Computed values

MS1 predicts that TaCaGe (#129) has a formation energy from the elements of -0.4 eV per atom. PBEsol predicts that VCa₂AsO₇ (#8) ([100] axis strained uniaxially by -0.5%) has a calculated band gap of 3.6 eV. r2SCAN gives palmierite-type Nb₂Ba₃O₈ (biaxially strained by -3% in the (10-10) plane) (remark: doubtful: two programs disagree under PBEsol) a shortest bond length from Ba to its first coordination sphere of 2.494 Å. r2SCAN gives Ag₂Au (#71) a calculated band gap of 0.0 eV.